a-Hf$_{0.49}$Zr$_{0.31}$Al$_{0.11}$Si$_{0.09}$O$_{1.94}$ | r2SCAN+rVV10 (remark: a learned potential made the glass) | volumetric mass density 7.024 g/cm^3 | elastic modulus 134 GPa | average coordination number of the cations 6.05 | bond length (mean) 2.069 Å | energy of formation from the elements -3.57 eV per atom
a-Hf$_{0.59}$Ti$_{0.31}$Si$_{0.1}$O$_x$ | r2SCAN with HSE06's shift (remark: a learned potential made the glass) | calculated Tauc optical gap 4.27 eV | index of refraction at 633 nm 2.112
a-In$_{0.88}$Si$_{0.06}$Sn$_{0.06}$O$_x$ | r2SCAN meta-GGA (remark: a learned potential made the glass) | dielectric constant κ (static) 14.4
amorphous Ge32Te60Se8 | r2SCAN with HSE06's shift (remark: a learned potential made the glass; this method failed a lab check: Tauc gap, between like materials) | calculated Tauc optical gap 0.607 eV